Computed values

DFT-PBEsol run on CaCdZn2S4 in Amm2, +1.5% uniaxial strain along [100] (remark: without LO-TO splitting) finished: highest Γ-point phonon frequency = 318 cm^-1
DFT-PBEsol run on Cs2O8IBr in I-4m2, +1.5% biaxial strain in the (001) plane (remark: without LO-TO splitting) finished: highest Γ-point phonon frequency = 866 cm^-1